Computed values

Q: What does r²SCAN give for the (10-13) surface of BaCa2O3 [P-3m1]?
A: The surface energy γ is 0.7 J/m^2.